Computed values

Formula & System & Functional & Remark & Result \\
\hline
bare CoSi2(111), ending in a Si-Co-Si trilayer & surface Si atom (bonded to H, 3 Co and Si; level with the adsorbate-free surface's top heavy atom) beside reacted H2 (split into 2 × H (on Co and Si)), coverage 0.91 per nm² & r2SCAN+rVV10 & other products may be lower & d_Si-H 1.68 Å; shortest Si–Co bond 2.21 Å; length of the longest silicon–cobalt bond 2.31 Å; d(Si–Si) 2.57 Å \\
amorphous InGaZnO4 surface with OH at an areal density of 6.9 nm⁻² & Si atom (in Cl2HSi; bonded to H and 2 Cl, and to O of the surface) of reacted SiHCl3 (split into Cl2HSi (on O) and Cl (on Ga)), adsorbed at a surface density of 0.86 × 10¹⁴ per cm² & r2SCAN+rVV10 & one small patch, and a learned potential made the glass; the surface is metastable, as it has a lower form; other products may be lower & d_Si-H 1.46 Å; shortest Si–Cl bond 2.05 Å; length of the longest silicon–chlorine bond 2.08 Å; distance from adsorbate Si to the bonded surface O atom 1.60 Å; z coordinate relative to the highest non-hydrogen atom of the slab without adsorbate 1.0 Å \\
hydrogen-passivated Si(100)-2×1 surface with a single H on every dimer atom & Si atom (in Cl2HSi; bonded to H and 2 Cl, and to Si of the surface) of the adsorbed product of the step Si-H* + SiHCl3 → Si-SiHCl2* + HCl, adsorbed at a surface density of 0.85 × 10¹⁴ per cm² & r2SCAN+rVV10 & the product may have lower forms & d_Si-H 1.48 Å; d_Si-Cl 2.06 Å; Si–Si bond length to the surface 2.34 Å; z coordinate relative to the highest non-hydrogen atom of the slab without adsorbate 2.2 Å \\
α-cristobalite SiO2(101) with 4.9 Si-H per nm² & surface Si atom (bonded to H and 3 O; 0.5 Å below the surface's top heavy atom; one of 4 alike) & r2SCAN+rVV10 & - & d_Si-H 1.47 Å; d_Si-O 1.62 Å \\